DFT results

Q: What does r²SCAN on HSE06 geometries give for the H–vacancy complex (H_i–V_Zn) in monoclinic InGaZnO4 in P2/m, No. 10 (Ga and Zn ordered in rows, charge 0, spin 1/2, about C1 symmetry, nucleus: Zn with 4 O at 1.97 to 2.00 Å, 2.0 Å from the atom with the most spin) (remark: this charge is never the stable one; the isotropic part lacks core polarization)?
A: The isotropic part of the zinc-67 hyperfine coupling is -17.9 MHz and the b(⁶⁷Zn) (hyperfine convention A∥ = a + 2b) is -1.66 MHz.